## Pb4SSe2Te in R3m, +1.5% biaxial strain in the (11-20) plane
PBEsol results
strain-induced change in total energy: 3.826 meV/atom
mean in-plane stress (negative in compression): 1.382 GPa

## CdZn₂SeTe₂ in P2, +2.4% [010] uniaxial strain, lateral dimensions fixed
LDA results
strain-induced change in total energy: 4.374 meV/atom
uniaxial tensile stress (negative in compression): 2.334 GPa

## MgCu₂SiS₄ in I4̄2m, (001)-plane biaxial strain: +1.5%
PBEsol results
strain-induced change in total energy: 2.409 meV/atom
mean in-plane stress (negative in compression): 1.400 GPa

## Ba₂ZrPbO₆ in Fm3̄m, ε_[111] = -0.5%, uniaxial
MS0 results
strain-induced change in total energy: 0.299 meV/atom
uniaxial tensile stress (negative in compression): -0.945 GPa